Calculations on a (11-20) slab of NiPt (P-6m2) (t_film = 5.4 Å) with r²SCAN (remark: doubtful: it includes the strain energy of another functional's geometry) yield a surface formation energy of 2.02 J/m2.